Simulation summary

amorphous InZnO_x (In/Zn = 5/1), In atom (bonded to 5 O; 2.21 Å from the defect) at an O vacancy holding two H (charge 0; as two H on metals; the missing O was bonded to 3 In; nearest metals In at 1.8 Å, In at 2.2 Å, In at 2.3 Å, In at 3.1 Å and In at 3.3 Å)
functional: HSE06 on r²SCAN geometries
remark: such values missed their lab check, which had only other elements; a learned potential made the glass; includes a lasting rearrangement of the glass
¹¹⁵In NMR quadrupolar coupling parameter C_Q: 297 MHz

amorphous InGaO_x (In/Ga = 2/1), In atom (with a share of the trapped electrons; neighbours O at 2.12, 2.23, 2.28 and 2.43 Å; nearest metal Ga at 2.96 Å; 1.72 Å from the defect) at an O vacancy (charge 0; the missing O was bonded to 2 In and 1 Ga; nearest metals In at 1.7 Å, Ga at 1.9 Å, In at 2.4 Å, In at 3.4 Å and In at 3.4 Å)
functional: r2SCAN
remark: such values missed their lab check, which had only other elements; a learned potential made the glass; it may ionize in a larger cell
¹¹⁵In NMR quadrupolar coupling parameter C_Q: -288 MHz
EFG asymmetry parameter η: 0.45

amorphous In-Zn oxide (In:Zn = 2:1), In atom (bonded to 5 O; 2.73 Å from the defect) at an O vacancy holding one H (charge +1; as H on metal; the missing O was bonded to 3 In and 1 Zn; nearest metals In at 2.1 Å, Zn at 2.4 Å, In at 2.6 Å, In at 2.7 Å and In at 3.0 Å)
functional: HSE06 on r²SCAN geometries
remark: such values missed their lab check, which had only other elements; a learned potential made the glass; includes a lasting rearrangement of the glass
¹¹⁵In NMR quadrupolar coupling parameter C_Q: -372 MHz

a-In–Ga–Zn–O with cation ratio In:Ga:Zn = 10:1:1, In atom (bonded to 6 O; 3.28 Å from the defect) at an O vacancy holding one H (charge -1; as H on metal; the missing O was bonded to 4 In; nearest metals In at 2.0 Å, In at 2.0 Å, In at 2.5 Å, In at 2.5 Å and Zn at 3.4 Å)
functional: HSE06 on r²SCAN geometries
remark: such values missed their lab check, which had only other elements; a learned potential made the glass; it may ionize in a larger cell; metals trap two of the electrons, and in HSE06 such forms are almost never as stable as charge +1
¹¹⁵In NMR quadrupolar coupling parameter C_Q: 186 MHz

amorphous InGaO_x (In/Ga = 1/5), In atom (bonded to 6 O at 2.11 to 2.35 Å), defect-free, quenched sample 8
functional: r²SCAN with semicore states
remark: such values missed their lab check, which had only other elements; a learned potential made the glass
¹¹⁵In NMR quadrupolar coupling parameter C_Q: 186 MHz

non-crystalline In₂O₃, In atom (bonded to 4 O; to 5 O without the defect; 2.49 Å from the defect) at an O vacancy with one H 2.5 Å away (charge -1; as H on metal; the missing O was bonded to 3 In; the metals nearest to the vacant site are In at 1.7 Å, In at 2.0 Å, In at 2.5 Å, In at 3.3 Å and In at 4.0 Å)
functional: HSE06 on r²SCAN geometries
remark: such values missed their lab check, which had only other elements; a learned potential made the glass; it may ionize in a larger cell; metals trap two of the electrons, and in HSE06 such forms are almost never as stable as charge +1
¹¹⁵In NMR quadrupolar coupling parameter C_Q: 284 MHz

a-In–Ga–Zn–O with cation ratio In:Ga:Zn = 4:1:1, In atom (bonded to 5 O; 2.70 Å from the defect) at interstitial H (charge -1; as a hydroxyl; nearest metals In at 2.6 Å, In at 2.7 Å, In at 2.7 Å, In at 2.7 Å and In at 2.7 Å)
functional: LAK on r²SCAN geometries
remark: such values missed their lab check, which had only other elements; a learned potential made the glass; the structure isn't a minimum in HSE06; it may ionize in a larger cell; metals trap two of the electrons, and in HSE06 such forms are almost never as stable as charge +1
¹¹⁵In NMR quadrupolar coupling parameter C_Q: -166 MHz

non-crystalline InGaZnO₄, In atom (bonded to 5 O; to 6 O without the defect; 2.66 Å from the defect) at an O vacancy (charge +2; the missing O was bonded to 2 In and 2 Ga; nearest metals In at 2.2 Å, Ga at 2.3 Å, Ga at 2.4 Å, In at 2.7 Å and Ga at 3.3 Å)
functional: HSE06 on r²SCAN geometries
remark: such values missed their lab check, which had only other elements; a learned potential made the glass
¹¹⁵In NMR quadrupolar coupling parameter C_Q: -338 MHz

amorphous InGaO_x (In/Ga = 1/1), In atom (bonded to 5 O; 3.09 Å from the defect) at interstitial H (charge +1; as a hydroxyl; nearest metals In at 2.5 Å, Ga at 2.7 Å, In at 2.7 Å, In at 2.8 Å and Ga at 2.9 Å)
functional: LAK on r²SCAN geometries
remark: such values missed their lab check, which had only other elements; a learned potential made the glass
¹¹⁵In NMR quadrupolar coupling parameter C_Q: 160 MHz

amorphous In-Ga-Zn oxide (In:Ga:Zn = 3:2:1), In atom (bonded to 5 O; to 6 O without the defect; 2.88 Å from the defect) at an O vacancy holding one H (charge -1; as H on metal; the missing O was bonded to 2 In and 2 Ga; nearest metals Ga at 1.7 Å, Ga at 1.9 Å, In at 2.9 Å, In at 3.4 Å and In at 3.4 Å)
functional: LAK on r²SCAN geometries
remark: such values missed their lab check, which had only other elements; a learned potential made the glass; it may ionize in a larger cell; metals trap two of the electrons, and in HSE06 such forms are almost never as stable as charge +1; includes a lasting rearrangement of the glass
¹¹⁵In NMR quadrupolar coupling parameter C_Q: -227 MHz

amorphous InGaO_x (In/Ga = 3/1), In atom (bonded to 6 O; 2.60 Å from the defect) at interstitial H (charge +1; as a hydroxyl; nearest metals In at 2.4 Å, In at 2.6 Å, In at 2.6 Å, In at 2.8 Å and In at 2.9 Å)
functional: HSE06 on r²SCAN geometries
remark: such values missed their lab check, which had only other elements; a learned potential made the glass
¹¹⁵In NMR quadrupolar coupling parameter C_Q: -122 MHz

amorphous InZnO_x (In/Zn = 1/2), In atom (bonded to 6 O at 2.10 to 2.33 Å), defect-free, quenched sample 7
functional: r²SCAN with semicore states
remark: such values missed their lab check, which had only other elements; a learned potential made the glass
¹¹⁵In NMR quadrupolar coupling parameter C_Q: 244 MHz

amorphous In-Ga-Zn oxide (In:Ga:Zn = 3:1:1), In atom (bonded to 6 O; 2.94 Å from the defect) at an O vacancy with one H 2.7 Å away (charge -1; as H on metal; the missing O was bonded to 2 In and 1 Ga; the metals nearest to the vacant site are In at 1.5 Å, Ga at 1.7 Å, In at 2.9 Å, Zn at 3.2 Å and In at 3.3 Å)
functional: LAK on r²SCAN geometries
remark: such values missed their lab check, which had only other elements; a learned potential made the glass; metals trap two of the electrons, and in HSE06 such forms are almost never as stable as charge +1; includes a lasting rearrangement of the glass
¹¹⁵In NMR quadrupolar coupling parameter C_Q: 177 MHz

a-In–Ga–Zn–O with cation ratio In:Ga:Zn = 1:4:1, In atom (bonded to 5 O; to 4 O without the defect; 3.35 Å from the defect) at an O vacancy with one H 3.1 Å away (charge -1; as H on metal; the missing O was bonded to 3 Ga; the metals nearest to the vacant site are Ga at 1.6 Å, Ga at 2.3 Å, Ga at 2.6 Å, Ga at 3.0 Å and Zn at 3.2 Å)
functional: LAK on r²SCAN geometries
remark: such values missed their lab check, which had only other elements; a learned potential made the glass; it may ionize in a larger cell; metals trap two of the electrons, and in HSE06 such forms are almost never as stable as charge +1; includes a lasting rearrangement of the glass
¹¹⁵In NMR quadrupolar coupling parameter C_Q: -133 MHz